1. amorphous SiO2 surface with an OH density of 4.1 nm⁻², inhibitor layer of pyrrole (bound by pyrrole + OH* → C4H4N* + H2O), 1.45 nm² surface unit cell: optB88-vdW//r2SCAN+rVV10 (remark: r2SCAN+rVV10 missed its lab check on layers' densities and losses; one patch of a glass that a learned potential made; the full layer is unfavourable at 200 °C and 100 Pa; the slab has a lower form; this layer may not form) ΔE_rxn per added molecule, 2.1 → 2.8 nm⁻² 0.61 eV, ΔE_rxn per added molecule, 2.8 → 3.4 nm⁻² 1.03 eV
2. amorphous HfO2 surface with an OH density of 6.7 nm⁻², inhibitor layer of pyrrole (bound by pyrrole + OH* → C4H4N* + H2O), 1.19 nm² surface unit cell: rev-vdW-DF2//r2SCAN+rVV10 (remark: r2SCAN+rVV10 missed its lab check on layers' densities and losses; one patch of a glass that a learned potential made) ΔE_rxn per added molecule, 0 → 0.8 nm⁻² 0.25 eV, ΔE_rxn per added molecule, 0.8 → 1.7 nm⁻² 0.53 eV, ΔE_rxn per added molecule, 1.7 → 2.5 nm⁻² 0.70 eV
3. pristine (111) facet of Cu, ordered monolayer of the phosphonic acid C18H39O3P (R-PO(OH)2 → RPO3* + H2, R = octadecyl): BEEF-vdW on rev-vdW-DF2 geometries (remark: not checked against measurements; a small difference, which magnifies errors; at one density or more, includes a rearrangement of the surface) reaction energy per additional molecule as coverage goes from 4.55 to 5.21 nm⁻² (negative if favourable) 1.6 eV
4. pristine (110) facet of W, ordered monolayer of the phosphonic acid C10H6F17O3P (R-PO(OH)2 → RPO3H* + ½ H2, R = 1H,1H,2H,2H-perfluorodecyl): r2SCAN+rVV10 on rev-vdW-DF2 geometries (remark: not checked against measurements; a small difference, which magnifies errors) reaction energy per additional molecule as coverage goes from 2.36 to 2.83 nm⁻² (negative if favourable) -2.8 eV, reaction energy per additional molecule as coverage goes from 2.83 to 3.54 nm⁻² (negative if favourable) -3.9 eV
5. bare (0001) surface of α-Al2O3, ordered monolayer of the phosphonic acid C11H23O3P (R-PO(OH)2 → RPO3H* + H*, R = undec-10-enyl, H* on a surface anion): r2SCAN+rVV10 on rev-vdW-DF2 geometries (remark: not checked against measurements; a small difference, which magnifies errors; at one density or more, protons moved, so the layer isn't quite the equation's product; at one density or more, includes a rearrangement of the surface) reaction energy per additional molecule as coverage goes from 2.56 to 3.41 nm⁻² (negative if favourable) -2.2 eV, reaction energy per additional molecule as coverage goes from 3.41 to 5.11 nm⁻² (negative if favourable) -4.6 eV
6. bare Mo(110), inhibitor layer of pinacolborane (bound by HBpin → BC6H12O2* + ½ H2), 1.54 nm² cell: r2SCAN+rVV10 (remark: this method missed its lab check on layers' densities and losses; this form may be reached only by further steps) ΔE_rxn per added molecule, 0 → 0.7 nm⁻² -2.15 eV, ΔE_rxn per added molecule, 0.7 → 1.3 nm⁻² -2.19 eV, ΔE_rxn per added molecule, 1.3 → 2 nm⁻² -1.97 eV, ΔE_rxn per added molecule, 2 → 2.6 nm⁻² -2.15 eV, ΔE_rxn per added molecule, 2.6 → 3.3 nm⁻² 3.88 eV
7. bare Ru(0001), ordered monolayer of the phosphonic acid C6H7O3P (R-PO(OH)2 → RPO3H* + ½ H2, R = phenyl): BEEF-vdW on rev-vdW-DF2 geometries (remark: not checked against measurements; a small difference, which magnifies errors) reaction energy per additional molecule as coverage goes from 3.17 to 3.97 nm⁻² (negative if favourable) -2.0 eV, reaction energy per additional molecule as coverage goes from 3.97 to 4.54 nm⁻² (negative if favourable) -0.9 eV
8. (001) face of bare monoclinic WO3, ordered monolayer of the phosphonic acid C8H19O3P (R-PO(OH)2 → RPO3H* + H*, R = octyl, H* on a surface anion): optB88-vdW on rev-vdW-DF2 geometries (remark: not checked against measurements; a small difference, which magnifies errors; at one density or more, protons moved, so the layer isn't quite the equation's product) reaction energy per additional molecule as coverage goes from 1.84 to 3.69 nm⁻² (negative if favourable) -2.9 eV